[rev-vdW-DF2] Hg3Se2Te [Pmm2], neutral Se vacancy (site 2 of 3), 24-atom cell, from the pure elements (remark: doubtful: it includes the strain energy of another functional's geometry): formation enthalpy = 1.0 eV
[DFT-PBEsol] SnGeC5Si [I-4]: electron effective mass m* = 5.31 mₑ
[HISS] (11-20) LaCsTe2 surface [R3m], 11.7 Å thick film (remark: doubtful: it includes the strain energy of another functional's geometry): E_surf = 0.4 J/m^2
[HSE12] SnPbSSe [Cm], neutral S-on-Pb antisite (S_Pb) (site 1 of 2), supercell size: 36 atoms: computed maximum bandgap in the neighbourhood of the Fermi energy = 0.890 eV, computed HOMO-LUMO energy gap ΔEHL = 0.890 eV
[HISS] (100) NiCu2AsS4 surface [I-42m], 10.4 Å thick film (remark: doubtful: it includes the strain energy of another functional's geometry): E_surf = 0.3 J/m^2
[DFT-r2SCAN] Sr2IrZn [R3m], (11-20) surface, 19.5 Å film: workfunction = 2.8 eV
[DFT-r2SCAN] Cu3V2O8 [P21/c], Cl substituting for O (site 2 of 4), 1 in 16 (remark: not the ground state): net magnetic moment of the simulation cell (spin only) = 5 Bohr magnetons, highest spin moment of any atom = 0.647 Bohr magnetons
[DFT-HSE06] BiCdTl3 [P2_1/m]: density of states within about 0.4 eV of the Fermi energy = 0.403 states/eV per atom
[AM05] (11-20) Cu4NiCo surface [P3m1], 3.7 Å thick film (remark: doubtful: it includes the strain energy of another functional's geometry): E_surf = 2.6 J/m^2
[PET-MAD-S 1.6 (machine-learned potential)] (100) PbBa2F6 surface [Immm], 6.4 Å thick film: E_surf = 0.5 J/m^2
[DFT-r2SCAN] Ir8Fe3, slab model of the (100) surface, approximately 8 Å thick, {510} in cubic notation: density of states within about 0.2 eV of the Fermi energy = 0.887 states/eV per atom, spin polarization near the Fermi level = 4.05 %, highest spin moment of any atom = 3.366 Bohr magnetons
[DFT-HSE06] Ge3Si [P2_1/m]: computed maximum bandgap in the neighbourhood of the Fermi energy = 0.847 eV, computed HOMO-LUMO energy gap ΔEHL = 0.847 eV